Simulation summary

W(100) without adsorbates, one impact of a neutral 15 eV He atom, normal impact, in-plane distance from the aim point 1.36 Å for outermost-layer W and 1.23 Å for W at depth 1.5 Å, sample at 0 K, depths referenced to the topmost host atom, negative outward by r2SCAN molecular dynamics (remark: one trajectory, not a mean) => kinetic energy of the slab (at 16.3 fs) 0.12 eV, kinetic energy of the slab (at 17.7 fs) 0.25 eV, kinetic energy of the slab (at 27.6 fs) 1.11 eV, kinetic energy of the slab (at 36.8 fs) 1.24 eV, kinetic energy of the slab (at 42.1 fs) 1.07 eV, kinetic energy of the slab (at 49.8 fs) 0.78 eV